First-principles data

| compound | symmetry | functional | result |
|---|---|---|---|
| Ag1 La2 Pd9 | P4/mmm, no. 123 | DFT-r2SCAN | rigidity modulus 36.8 GPa; Young modulus 101 GPa; Poisson's ratio (μ) 0.37; density ρ 10.6 g/cc; bulk modulus B 126 GPa; Ranganathan–Ostoja-Starzewski anisotropy index 0.55 |
| Mg2CuAg | P4/mmm | DFT-r2SCAN | (Vxx − Vyy)/Vzz at the Ag site 0.00 |
| Er1 Li4 Te8 Tm3 | R-3m, no. 166 | r2SCAN+rVV10 shifted to the HSE06 gap | no(589 nm) 3.19; c-axis refractive index at 589 nm 2.93 |
| Br4 K1 Rb1 Sn1 | I4mm, no. 107 | r2SCAN+rVV10 | electron DOS effective mass 0.86 m_e; effective density of states in the conduction band at room temperature 2e+19 cm⁻³; energy separation between the two lowest conduction bands 0.00 eV; mh 0.16 m_e; hole density-of-states effective mass 0.62 m_e; NV (300 K) 1.2e+19 cm⁻³ |
| Ca12 Mg1 Sr3 | P4/mmm, no. 123 | DFT-r2SCAN | R at λ = 450 nm 65 %; R at λ = 550 nm 76 %; R at λ = 633 nm 79 %; R at λ = 650 nm 79 % |
| YAuIn | P63/mmc | DFT-r2SCAN | bulk resistivity times mean free path along the axis where the product is largest 15.8 ×10⁻¹⁶ Ω m² |
| As2 Ba1 Mn1 O2 Sr1 Zn2 | I4mm, no. 107 | DFT-r2SCAN | elastic stiffness constant C11 141 GPa; elastic stiffness constant C12 75.8 GPa; elastic stiffness constant C13 35.8 GPa; elastic stiffness constant C33 88.6 GPa; elastic stiffness constant C44 44.9 GPa; elastic stiffness constant C66 57.4 GPa |
| Nb2 Pd1 Se6 | C2/m, no. 12 | r2SCAN+rVV10 | ratio of absorption cross-section to particle volume for a small sphere suspended in water at wavelengths of 400 to 700 nm 9.8 μm²/μm³; ratio of absorption cross-section to particle volume for a small sphere suspended in water at wavelengths of 700 to 1350 nm 4.2 μm²/μm³ |
| Cu2 Hf4 S1 | C2/m, no. 12 | DFT-r2SCAN | elastic stiffness constant C11 170 GPa; elastic stiffness constant C12 125 GPa; elastic stiffness constant C13 107 GPa; elastic stiffness constant C22 206 GPa; elastic stiffness constant C23 97.2 GPa; elastic stiffness constant C33 233 GPa |
| Ba6IrS2I3 | C2/m | r2SCAN+rVV10 | average volume of barium atoms by Bader partitioning 29.8 Å³; average volume of iridium atoms by Bader partitioning 45.2 Å³; average volume of sulfur atoms by Bader partitioning 37.4 Å³; average volume of iodine atoms by Bader partitioning 52.6 Å³ |
| Al3 Au4 Mg1 | I4/mmm, no. 139 | DFT-r2SCAN | ratio of absorption cross-section to particle volume for a small sphere suspended in water at wavelengths of 400 to 700 nm 7.7 μm²/μm³; ratio of absorption cross-section to particle volume for a small sphere suspended in water at wavelengths of 700 to 1350 nm 2.0 μm²/μm³ |
| Ba1 La1 Zn4 | Imm2, no. 44 | DFT-r2SCAN | distance between nearest zinc atoms 2.68 Å; dNN(La–Zn) 3.13 Å; dNN(Ba–Zn) 3.23 Å |